Computed values

Crystal & System & Method & Calculated E$_g$ [eV] \\
\hline
Pt$_2$RhTi$_3$ & (110) slab, thickness ≈ 8 Å, indexed as {110} in the underlying tetragonal cell, Au substituted for the outermost Pt & HSE06 & 0.00 \\